{"formula": "Ga2N4SnZn", "sg": "Pmn2_1", "xc": "DFT-HSE06", "theoretical E_gap [eV]": 2.08}
{"formula": "SiW", "sg": "Pnma", "xc": "DFT-r2SCAN", "formation enthalpy [eV/atom]": -0.12}
{"formula": "Au3C2Ti3", "sg": "R-3m", "xc": "DFT-r2SCAN", "ρ_calc [g/cm3]": 11.26, "decomposition energy (negative if stable) [meV per atom]": 10, "cohesive energy (E_coh) [eV/atom]": 5.62, "DOS at E_F [per eV per atom]": 0.37}
{"formula": "Ga2GeIr2", "sg": "P-3m1", "xc": "DFT-r2SCAN", "V/N [Å^3/atom]": 15.8}
{"formula": "B2 CoFe(210)", "xc": "r²SCAN+rVV10", "E_surf [J m-2]": 3.25}
{"formula": "AlHo4Ir", "sg": "F-43m", "xc": "DFT-r2SCAN", "remark": "4f moments left out", "net magnetization [μ_B/atom]": 0.00}
{"formula": "AlHf2O7Tl", "sg": "Cmcm", "xc": "r²SCAN+rVV10", "ρ_calc [g/cm3]": 9.70, "cohesive energy (E_coh) [eV/atom]": 6.56}
{"formula": "AsGa3P2", "sg": "Cmc2_1", "xc": "HSE06+D3", "net magnetization [μ_B/atom]": 0.00}
{"formula": "IrK4LiSn9", "sg": "I4mm", "xc": "DFT-PBEsol", "ρ_calc [g/cm3]": 4.57, "decomposition energy (negative if stable) [meV per atom]": 62}
{"formula": "O9Si3Te", "sg": "P6_3/m", "xc": "DFT-r2SCAN", "net magnetization [μ_B/atom]": 0.00}
{"formula": "C2Hf6N5", "sg": "C2/m", "xc": "r²SCAN, Reuss's bound at 300 K", "bulk modulus in the Reuss approximation at T = 300 K from the r2SCAN meta-GGA [GPa]": 231.0}
{"formula": "Cu2InTh", "sg": "Fm-3m", "xc": "DFT-r2SCAN", "formation enthalpy [eV/atom]": -0.27}
{"formula": "C18Si17Ta36Tl(0001)", "sg": "P-6m2", "xc": "DFT-r2SCAN", "E_surf [J m-2]": 2.54}
{"formula": "Ag15GeN32P15Zn", "sg": "I-4", "xc": "r²SCANh", "V/N [Å^3/atom]": 11.0}
{"formula": "PbB2O4 (lead metaborate)", "sg": "P2/c", "case": "(001) surface plane", "xc": "DFT-r2SCAN", "E_surf [J m-2]": 0.24}
{"formula": "CaF4Zn", "sg": "I4_1/a", "xc": "DFT-r2SCAN", "bulk elastic modulus [GPa]": 78}